SevenNet-l3i5+D3(BJ) (machine-learned potential) run on CaS4Sr3 (Pm-3m) finished: E_f = -2.3 eV/atom
HSE06+D3(BJ) run on SSe3TaW (Pm) finished: E_f = -0.9 eV/atom
DFT-LDA run on B2CaCo3 (P6/mmm) finished: E_f = -0.4 eV/atom
vdW-DF-cx run on In3Al4P7 (R3m) (remark: doubtful: it includes the strain energy of another functional's geometry) finished: E_f = -0.4 eV/atom